compound; space group; case; functional; ionisation energy [eV]; measured
(11-20) BeZnS2 surface; No. 160; -; r2SCAN+rVV10; 6.3; -
(100) Al2MgSe4 surface; No. 82; -; r2SCAN+rVV10; 6.2; -
LiBaP; P63/mmc; (10-11) surface; r2SCAN; 2.6; -
(100) Ni2La3O7 surface; No. 63; -; r2SCAN; 3.1; -
CaPb(BO3)2; R-3; (10-14) surface; r2SCAN; 6.6; -
Zn2MnO4; Pbam; (010) surface; r2SCAN; 6.0; -
Bi2MgO6; P42/mnm; (213) surface; r2SCAN; 6.3; -
(10-10) wurtzite InSb surface; No. 186; -; r2SCAN+rVV10; 4.7; InSb (F-43m): ionisation energy = 4.8 eV (photoemission threshold)